quartz (silica) (space group P3₂21), complex of C replacing O and Ge replacing Si, q = 0, S = 1, approximate C1 symmetry; HSE06 hybrid DFT (remark: such values missed their lab check; not corrected for spin contamination); spin-spin contribution to the zero-field splitting D 24155 MHz; magnitude of the spin-spin contribution to the fine-structure parameter E 414 MHz
initially clean amorphous HfO₂ after adsorption of 7.5 HCl/nm², A = 1.20 nm² per surface cell; RPBE//r²SCAN+rVV10 (remark: a rebuilt layer, which a real surface needn't reach; one patch of a glass that a learned potential made); vacuum level offset between the modified and unmodified surfaces (modified minus unmodified), referenced to the bulk-like region of the slab -0.20 eV
MoONCl₃* → MoONCl₂* + Cl* on the Mo/N-terminated β-Mo₂N(001) surface; harmonic transition-state theory on r²SCAN+rVV10//rev-vdW-DF2 (remark: the same calculation in rev-vdW-DF2 missed its lab check on barriers); log10 of the forward rate constant in s⁻¹ at 200 °C 10.2; log10 of the forward rate constant in s⁻¹ at 300 °C 10.7; log10 of the forward rate constant in s⁻¹ at 400 °C 11.0; log10 of the reverse rate constant in s⁻¹ at 300 °C, per site at unit coverages -3.7
I-transfer step from adsorbed SiI₂CH₃ to the Mo(110) surface, SiI₂CH₃* → SiICH₃* + I*; optB88-vdW//rev-vdW-DF2 (remark: the same calculation in rev-vdW-DF2 missed its lab check; the saddle is mainly another motion than the bond's breaking; a reactant or product has no intact minimum; further bonds break past the saddle); activation barrier relative to the adsorbed reactant 0.06 eV
gaseous NbI2, name: niobium diiodide; PBE0-D3(BJ)//ωB97X-D3(BJ) (remark: not checked against measurements); IE_v 7.99 eV; adiabatic ionisation potential (AIP) 7.62 eV; adiabatic EA 2.02 eV
isolated neutral H–Ni diatomic system, for the lowest-energy unrestricted determinant found; scalar-relativistic r²SCAN; ⟨S²⟩ value at R = 0.25 Å 0.75; ⟨S²⟩ value at R = 0.3 Å 0.75; ⟨S²⟩ value at R = 0.35 Å 0.75; ⟨S²⟩ value at R = 0.4 Å 0.75; ⟨S²⟩ value at R = 0.45 Å 0.75; ⟨S²⟩ value at R = 0.5 Å 0.75
the reaction NH2* + O* → NH* + OH* on Co/Si-terminated CoSi(100); rev-vdW-DF2; r(N···H) of the scissile bond in the transition structure 1.44 Å; forming H-O bond distance at the TS 1.15 Å; magnitude of the TS imaginary frequency with the slab atoms held fixed 1079 cm-1; net Bader charge of the adsorbate at the transition state -1.92 e; ZPE difference between transition state and initial state -0.16 eV
H loss from cyclo[CCH(O)CHCHCHCH]* to the surface, giving cyclo[CCCH(O)CHCHCH]* + H*, on Rh(211); r²SCAN+rVV10//rev-vdW-DF2 (remark: not checked against measurements; the slab's lower magnetic state isn't used); energy change of the surface reaction, each species adsorbed on its own -0.16 eV
oxygen vacancy (V_O) close to the interface between amorphous HfO₂ and amorphous In₂O₃, with the Fermi level at the a-In₂O₃ VBM and O₂ molecules as reference state, 0.0 Å into a-HfO₂ from interface 1, bonds to 3 hafnium and 1 indium; HISS (remark: one site in one model; a lower structure may be missing; not checked against measurements); formation energy, charge state +2 -1.96 eV
the gas-phase reaction Li(OH) → Li + OH; PBE0-D3(BJ); r(Li-O), leaving ligand, reactant geometry 1.579 Å; total bond order to the leaving ligand (Wiberg-Mayer analysis) 0.28; relaxed force constant of the dissociating bond 267 N/m; Bader charge of the leaving ligand in the reactant -0.91 e; electronic dissociation energy to unrelaxed fragments 411 kJ/mol
a-InGaZnO₄ (cooling rate 3 K/ps), O atom (bonded to 1 In and 2 Zn; 2.58 Å from the defect) at an O vacancy (charge 0; the missing O was bonded to 1 In, 1 Ga and 2 Zn; nearest metals Ga at 1.7 Å, Zn at 1.7 Å, In at 2.6 Å, Zn at 2.8 Å and Ga at 3.7 Å); LAK on r²SCAN geometries (remark: such values missed their lab check; a learned potential made the glass); ¹⁷O quadrupolar coupling constant C_Q 4.74 MHz
gas-phase dissociative ionization e⁻ + AlMe2(NiPr2) → AlMe(NiPr2) + CH3⁺ + 2 e⁻; PBE0-D3(BJ)//ωB97X-D3(BJ) (remark: not checked against measurements); thermochemical reaction threshold ΔE(0 K) 13.39 eV
Si(100) 2×1 with both atoms of every dimer bearing one H, etch step F2(g) → 2 F (together on a further Si), with the surface's Si-Si and Si-H parted (the first reaction of F2 near the Si-Si dimer bond of (*Si)2(*SiH)SiF), A = 1.18 nm² per surface cell; rev-vdW-DF2//r²SCAN+rVV10 (remark: not checked against measurements; other bonds change too); reaction energy ΔEr from the isolated reactants to the product -7.13 eV
gas-phase ion-pair dissociation e⁻ + CFBr₂I → CFBrI⁺ + Br⁻ + e⁻; ωB97M-V//ωB97X-D3(BJ) (remark: not checked against measurements); thermochemical reaction threshold ΔE(0 K) 7.00 eV
gas-phase electron-impact dissociative ionization e + CuI₂ → CuI⁺ + I + 2e; B2GP-PLYP-D3(BJ)//ωB97X-D3(BJ) (remark: not checked against measurements; the double hybrid and the other functionals disagree; includes a large, rough spin-orbit shift); thermochemical reaction threshold ΔE(0 K) 9.49 eV
(Li, Al)-codoped w-ZnO with Li on 8.33% and Al on 8.33% of cation sites, relaxed lattice parameters and positions (zero stress), one Zn₄₀Li₄Al₄O₄₈ SQS, no configurational averaging; HSE06 hybrid DFT (remark: not checked against measurements); c-axis longitudinal acoustic velocity with piezoelectric stiffening 6.21 km/s